| compound | symmetry | method | remark | excess enthalpy over a mechanical mixture of Cm AgZnInSe₃ and Cm AgZnAlSe₃ [meV per atom] |
|---|---|---|---|---|
| Ag₂Zn₂AlInSe₆ | P1 | DFT (LDA) | doubtful: it includes the strain energy of another functional's geometry | 1.924 |